{"formula": "F/W(110) with 14.2 F per nm² added to the bare surface", "case": "one impact of a neutral 15 eV Ar atom, incident normally, aim point 0.1 Å from the uppermost atom, F, path passing F 1.6 Å above the top at 0.08 Å and W at the top at 1.37 Å, slab at 0 K, depth is distance below the host's highest atom, negative above it", "xc": "r2SCAN molecular dynamics", "remark": "one trajectory, not a mean", "kinetic energy of the projectile (at 1.3 fs) [eV]": 15.00, "kinetic energy of the projectile (at 8.9 fs) [eV]": 14.86, "kinetic energy of the projectile (at 16.6 fs) [eV]": 13.11, "kinetic energy of the projectile (at 24.6 fs) [eV]": 5.64, "kinetic energy of the projectile (at 26.4 fs) [eV]": 3.97, "kinetic energy of the projectile (at 57.4 fs) [eV]": 2.66}
{"formula": "Si(110), with one H on each top Si atom", "case": "reaction Si-H* + Si2Cl6 → Si-Si(SiCl3)Cl2* + HCl (ligand exchange on a hydrogen-ended surface; SiCl3 = trichlorosilyl), 1.25 nm² cell", "xc": "transition-state theory on rev-vdW-DF2//r2SCAN+rVV10", "remark": "not checked against measurements", "log10 of the rate of crossing the barrier in s⁻¹ (from the gas at 1 Torr, per free site, 100 °C)": -25.1, "log10 of the rate of crossing the barrier in s⁻¹ (from the gas at 1 Torr, per free site, 200 °C)": -19.7, "log10 of the rate of crossing the barrier in s⁻¹ (from the gas at 1 Torr, per free site, 300 °C)": -16.1, "log10 of the rate of crossing the barrier in s⁻¹ (from the gas at 1 Torr, per free site, 400 °C)": -13.6, "log10 of the rate constant of crossing the barrier in s⁻¹ (from the adsorbed state, 100 °C)": -17.7, "log10 of the rate constant of crossing the barrier in s⁻¹ (from the adsorbed state, 200 °C)": -11.3}
{"formula": "(100) surface of Si0.5Ge0.5 whose dimers each carry OH on silicon and H on germanium, on alternate sides of the row", "case": "etch step (*Ge)2(*GeH)Si(OH) + H2O(g) + H2O(g) → (*Ge)(*GeH)Si(OH)2 + *GeH + H2O(g) (H2O breaking the Si-Ge back bond, with a second H2O as the proton's relay), attack on the 2.39 Å bond of the Si with pre-reaction bonds to O (1.66 Å) and Ge (2.39, 2.39, 2.46 Å), in a cell of 1.22 nm²", "xc": "HSE06-D3(BJ)//r2SCAN+rVV10", "remark": "r2SCAN+rVV10 missed its lab check on barriers; one random arrangement of the alloy", "activation barrier (from the adsorbed state) [eV]": 1.76, "transition-state energy (relative to the separated reactants) [eV]": 0.50, "reverse barrier (from the adsorbed products) [eV]": 1.24}
{"formula": "a-InGaZnO4 at a low density of 5.24 g/cm³", "case": "Zn atom (bonded to 4 O; 3.45 Å from the defect) at an O vacancy holding two H (charge 0; as two H on metals; the missing O was bonded to 1 In, 1 Ga and 1 Zn; nearest metals Ga at 1.7 Å, Zn at 2.0 Å, In at 2.6 Å, Zn at 3.0 Å and In at 3.6 Å)", "xc": "HSE06 on r2SCAN geometries", "remark": "such values missed their lab check; a learned potential made the glass; includes a lasting rearrangement of the glass", "quadrupole coupling C_Q of ⁶⁷Zn [MHz]": 29.5}
{"formula": "a regular Si-Si bond near the interface of SiO2 on Si(001) (model 2)", "case": "1.9 Å into the Si from interface 1, total charge 0, reaction: Si-Si + HCl → Si-Cl + H-Si", "xc": "RPBE + transition-state theory with a kT/h prefactor", "remark": "one path at one site in one model; not checked against measurements", "log10 of the zero-point-corrected forward rate per second (at 125 °C)": 4.4, "log10 of the zero-point-corrected forward rate per second (at 400 °C)": 8.1, "log10 of the zero-point-corrected reverse rate per second (at 125 °C)": -1.9, "log10 of the zero-point-corrected reverse rate per second (at 400 °C)": 4.4}
{"formula": "BH3 on the (10-15) surface of ruthenium precovered with 11.8 boron atoms per nm²", "case": "supercell area of 1.35 nm²", "xc": "optB88-vdW//rev-vdW-DF2", "remark": "the same calculation in rev-vdW-DF2 missed its lab check on clean surfaces", "adsorption energy (negative if bound) [eV]": -2.49, "change in adsorption energy from the clean surface (positive if weaker) [eV]": 0.14}
{"formula": "In substituting for Si near the a-SiO2/a-InGaZnO4 interface", "case": "layer: amorphous SiO2, distance from interface 2: 0.3 Å, bonded atoms: 4 O", "xc": "TASK", "remark": "one site in one model; involves a charge at which the stack's own anions bond to each other; the same calculation in HSE06 missed its lab check", "effective correlation energy U (charge 0) [eV]": 0.82}
{"formula": "monoclinic ZrO2", "sg": "P21/c", "case": "germanium substituting for zirconium neighboring tantalum substituting for zirconium (Ge_{Zr}–Ta_{Zr}), charge +1, atom: O with 1 Ge at 1.93 Å, 1 Ta at 2.11 Å and 1 Zr at 2.22 Å, 1.9 Å from the defect", "xc": "PBEsol ΔSCF on r2SCAN geometries", "remark": "such values missed their lab check", "core-level O 1s binding-energy shift (relative to the same site in the perfect crystal) [eV]": 0.54, "core-level O 1s binding-energy shift (relative to the mean over O's sites in the perfect crystal) [eV]": 0.32}
{"formula": "surface reaction CH2CHCH2O_ads → CH2CHCHO_ads + H_ads on single-crystal Ni(111)", "xc": "RPBE//rev-vdW-DF2", "activation barrier from the adsorbed reactant [eV]": 0.48}
{"formula": "hydroxylated α-Al2O3(1-102), with 4.1 terminal OH and 4.1 bridging OH per nm², after adsorbing 0.8 HCl per nm²", "case": "1.22 nm² supercell", "xc": "r2SCAN+rVV10", "remark": "the starting surface has a lower form", "mean Bader charge before the modification (surface Al bonded to 1 Cl of the added atoms) [e]": 2.60, "mean Bader charge after the modification (surface Al bonded to 1 Cl of the added atoms) [e]": 2.58, "mean length of the intact back bonds to O before the modification (surface Al bonded to 1 Cl of the added atoms) [Å]": 1.970, "mean length of the intact back bonds to O after the modification (surface Al bonded to 1 Cl of the added atoms) [Å]": 1.931}
{"formula": "gaseous Ni(vtms)(CO)2", "case": "name: dicarbonyl(vinyltrimethylsilane)nickel", "xc": "G0W0@ωB97X-D3(BJ)//ωB97X-D3(BJ)", "remark": "not checked against measurements", "binding energy of occupied level 19 (counted from the highest, with levels of like energy grouped) [eV]": 22.8, "binding energy of occupied level 20 (counted from the highest, with levels of like energy grouped) [eV]": 24.0, "binding energy of occupied level 21 (counted from the highest, with levels of like energy grouped) [eV]": 34.8}
{"formula": "gas-phase oxidative addition Ir(C2H4)Cp + N2H4 → Ir(C2H4)(NH2)2Cp", "xc": "ωB97X-D3(BJ)", "Hirshfeld charge on the Ir in the product [e]": 0.31}
{"formula": "gas-phase reaction BBr3 + CH3SH → BBr2SCH3 + HBr", "xc": "PBE0-D3(BJ)//ωB97X-D3(BJ)", "reaction enthalpy at 298 K [kJ/mol]": -22.8}
{"formula": "zinc-blende GaP", "case": "copper substituting for gallium (Cu_{Ga}), net magnetization 2 μB (q = 0), 1 μB (q = -1)", "xc": "DD-r2SCAN", "remark": "such barriers missed their lab check, and real ones can be far lower", "Marcus capture barrier (hole capture at charge -1) [eV]": 0.23}
{"formula": "cubic MgO", "sg": "Fm-3m", "case": "boron substituting for magnesium neighboring titanium substituting for magnesium (B_{Mg}–Ti_{Mg}), charge 0, spin 3/2, about C1 symmetry, nucleus: Ti with 6 O at 2.08 to 2.26 Å, part of the defect and with the most spin", "xc": "PBEsol on HSE06 geometries", "remark": "transition-metal guests' couplings missed their lab check; a state with opposed spins is lower; the ground state is unsure; the orbital term is left out, and may be large", "axial ⁴⁷Ti hyperfine coupling b (A∥ = a + 2b) [MHz]": -4.59}
{"formula": "gaseous Rh(Me-amd)(cod)", "case": "name: (1,5-cyclooctadiene)(N,N'-dimethylacetamidinato)rhodium", "xc": "binary-encounter-Bethe (BEB) theory on Hartree-Fock orbitals with an ωB97M-V threshold", "remark": "not checked against measurements", "total electron-impact ionization cross section at 8 eV [Å²]": 0.232}
{"formula": "the first intermediate in the aqueous cleavage of the Si-Si bond of SiH2(NH2)-SiH3 (a cluster model of silicon-rich nitride) by OH⁻", "case": "3 further explicit waters, etchant at 1 mol/L, associative path; at this point: adduct", "xc": "B3LYP-D4/C-PCM", "Si-Si distance (bond to the leaving group) [Å]": 2.367, "Si-O distance (new bond) [Å]": 1.868, "angle between the new bond and the bond to the leaving group [degrees]": 94}
{"formula": "aqueous cleavage of the Si-B bond of SiH2(OH)-BH3⁻ (a cluster model of boron-doped silicon) by HF2⁻ with NH4⁺", "case": "3 additional explicit water molecules, 1 M preassociated etchant, direct pathway without adduct formation", "xc": "DLPNO-CCSD(T)/CBS//B3LYP-D4 plus ωB97M-V/SMD solvation", "remark": "this method missed its lab check", "Gibbs energy barrier at 25 °C (largest rise from the reactants or any minimum reached first) [kJ/mol]": 96.1, "log10 of the Eyring rate per bond in s⁻¹ (25 °C, 1 mol/L of preassociated etchant)": -4.0}
{"formula": "the reaction MoO2(acac)2* → MoO2(CH3C(O)CHC(CH2)O)(acac)* + H* on Mo(321) precovered with 5.4 Al per nm²", "case": "1.67 nm² cell, acac: acetylacetonate", "xc": "harmonic transition-state theory on optB88-vdW//rev-vdW-DF2", "remark": "the same calculation in rev-vdW-DF2 missed its lab check on clean surfaces' barriers; may be too fast, as any rise to the separated fragments isn't counted", "log10 of the forward rate constant in s⁻¹ (200 °C)": 11.9, "log10 of the forward rate constant in s⁻¹ (300 °C)": 12.1, "log10 of the forward rate constant in s⁻¹ (400 °C)": 12.3, "log10 of the reaction probability per collision from the gas (300 °C)": 0.0}
{"formula": "amorphous oxide with a metal composition of In:Ga:Zn = 10:1:1", "case": "O atom (bonded to 3 In and 1 Zn at 1.98 to 2.17 Å), quenched, defect-free, sample ID 7", "xc": "r²SCAN", "remark": "such values missed their lab check; a learned potential made the glass", "quadrupole coupling C_Q of ¹⁷O [MHz]": 1.27, "field-gradient asymmetry η": 0.70}
{"formula": "gaseous InH2(PH3)", "case": "name: dihydrido(phosphine)indium", "xc": "G0W0@ωB97X-D3(BJ)//ωB97X-D3(BJ)", "remark": "not checked against measurements", "binding energy of occupied level 7 (counted from the highest, with levels of like energy grouped) [eV]": 14.2, "binding energy of occupied level 8 (counted from the highest, with levels of like energy grouped) [eV]": 14.9, "binding energy of occupied level 9 (counted from the highest, with levels of like energy grouped) [eV]": 22.1, "binding energy of occupied level 10 (counted from the highest, with levels of like energy grouped) [eV]": 23.6}
{"formula": "gaseous Mn(CF3)(CO)5", "case": "name: pentacarbonyl(trifluoromethyl)manganese", "xc": "G0W0@ωB97X-D3(BJ)//ωB97X-D3(BJ)", "remark": "not checked against measurements", "binding energy of occupied level 13 (counted from the highest, with levels of like energy grouped) [eV]": 18.3, "binding energy of occupied level 14 (counted from the highest, with levels of like energy grouped) [eV]": 18.8, "binding energy of occupied level 15 (counted from the highest, with levels of like energy grouped) [eV]": 19.6, "binding energy of occupied level 16 (counted from the highest, with levels of like energy grouped) [eV]": 20.7, "binding energy of occupied level 17 (counted from the highest, with levels of like energy grouped) [eV]": 22.1, "binding energy of occupied level 18 (counted from the highest, with levels of like energy grouped) [eV]": 35.6}
{"formula": "V_O near the SiO2/4H-SiC(1-100) interface", "case": "layer: amorphous SiO2, distance from interface 1: 4.4 Å, bonded atoms: 2 Si", "xc": "HISS", "remark": "one site in one model; the same calculation in HSE06 missed its lab check", "transition level above valence band of 4H-SiC (+2/0) [eV]": 0.97}
{"formula": "orthorhombic (oIII, Pca2_1) Hf0.5Zr0.5O2 with 1.56% of its oxygen sites left vacant without charge compensation", "case": "epitaxially strained to the (001) plane of the polar phase at 0% biaxial strain, in its own lowest-energy orientation, single Hf16Zr16O63 SQS", "xc": "r2SCAN+rVV10", "effective coordination number of Hf": 6.8, "mean bond length of Hf [Å]": 2.133, "effective coordination number of Zr": 6.5, "mean bond length of Zr [Å]": 2.143, "effective coordination number of O": 3.4, "mean bond length of O [Å]": 2.136}